Within HSE06, orthorhombic Pt4ZnCuAl2 [#65] (remark: without LO-TO splitting) is found to have a highest zone-center phonon of 315 cm-1.